First-principles data

At the HISS level, the (110) surface of Ca2AgIn (space group Fm-3m) (5.3 Å film) (remark: doubtful) shows a DOS near E$_{F}$ (about ±0.2 eV) of 0.319 states/eV per atom. According to DFT (r2SCAN), CaV4O8 (space group P1) has a DOS near E$_{F}$ (about ±0.4 eV) of 0.286 states/eV per atom, a spin polarisation in the vicinity of the Fermi level of 99.82 % and a largest single-site spin moment (m$_{max}$) of 1.556 μB. At the DFT (PBEsol) level, trigonal SnHgS$_{2}$ (space group #164) shows an elastic constant C$_{44}$ of 5.37 GPa and a VRH Poisson's ratio of 0.254. According to hybrid DFT (HSE06), the (001) surface of ferberite (iron(II) tungstate) (9.8 Å thick layer) has a magnetization M of 0.67 μB per atom.